Calculated properties

Calculations on HfTiNbSn (space group P4mm) with PET-OMAD-S (machine-learned potential) yield a stiffness matrix element C44 of 60.44 GPa, a Poisson's ratio (Hill) of 0.351, a longitudinal sound velocity v_l (polycrystalline) of 4.206 km s⁻¹, a S-wave velocity of the polycrystalline material of 2.016 km s⁻¹ and a Debye temperature from elastic constants of 252.8 K.